Calculated properties

| Crystal | Case | Method | Remark | Result |
|---|---|---|---|---|
| Si0.5Ge0.5(100)-2×1 surface with one hydrogen atom bonded to each end of every dimer | reaction Ge-H* + SiMe3(NMe2) → Ge-SiMe3* + HNMe2 (SiMe3(NMe2) = (dimethylamino)trimethylsilane), 1.22 nm² surface unit cell | r²SCAN+rVV10 | one random arrangement of the alloy | d(Si–Ge) of the new bond in the product 2.40 Å |
| clean (001) surface of germanium with 2×1 periodicity | reaction SiH4(g) → SiH3* + H* (dissociative adsorption) at neighbouring atoms of two dimers in one row (bare Ge and bare Ge), surface cell area 2.56 nm² | r²SCAN+rVV10 | - | d(Si-Ge) of the new bond, product 2.37 Å; d(H-Ge) of the new bond, product 1.55 Å |